Simulation summary

Formula	Space group	Theory	Remark	Result
TaHfSi	#46	DFT-PBEsol	-	softest optical mode frequency at q = 0 (negative if unstable) 109.8 1/cm; dimensionless electron–phonon coupling λel-ph 0.379; electron MFP at 300 K 5.326 nm
AlFeMn2	#123	DFT-PBEsol	doubtful	density of states within about 0.4 eV of the Fermi energy 0.924 states/eV per atom
AlCoCaSi2	#119	MACE-MPA-0 (machine-learned potential)	-	elastic constant C44 71.52 GPa; VRH Poisson's ratio 0.266; vL (polycrystal) 7.178 km/s; polycrystalline shear wave velocity 4.053 km/s; elastic-constant Debye temperature TD 529.3 K
Sc3PdGa5	P-62m	DFT (LDA)	-	density of states within about 0.2 eV of the Fermi energy 0.270 states/eV per atom